At the r2SCAN level, Sr$_2$Zn$_4$Ga$_3$Sn [P$\bar{4}$m2] (+1.2% biaxial strain in the (110) plane) shows a volume of 21.5 Å³/atom.